| crystal | symmetry | case | experiment | theory | remark | result |
|---|---|---|---|---|---|---|
| tantalum niobium oxide (TaNbO5) | Amm2 | - | - | GGA-PBE | doubtful: the cell and its end members may not have kept one structure | enthalpy of mixing ΔH_mix from the Cmmm end members Ta2O5 and Nb2O5 -1.120 meV per atom |
| δ′-NbN | P63/mmc | (11-20) surface, 7.5 Å film | NbN (phase not stated): work function = 3.92 eV | r²SCAN+D3(BJ) | - | work function 3.90 eV |